{"formula": "amorphous InGaZnO4 of low density (5.24 g/cm³)", "case": "Zn atom (bonded to 4 O; 2.11 Å from the defect) at an O vacancy holding one H (charge +1; as H on metal; the missing O was bonded to 1 Ga and 2 Zn; nearest metals Ga at 1.9 Å, Zn at 2.1 Å, Zn at 2.2 Å, Zn at 3.0 Å and Ga at 3.0 Å)", "xc": "r²SCAN", "remark": "not checked against measurements; a learned potential made the glass; includes a lasting rearrangement of the glass; without the cell's charged background, about 0.2 eV higher per unit of positive charge; with the core hole its sign may differ", "Zn 1s BE shift (initial state only) vs. mean Zn BE of the defect-free film [eV]": 0.04, "initial-state ΔBE(Zn 1s) vs. the same atom without the defect [eV]": 0.13}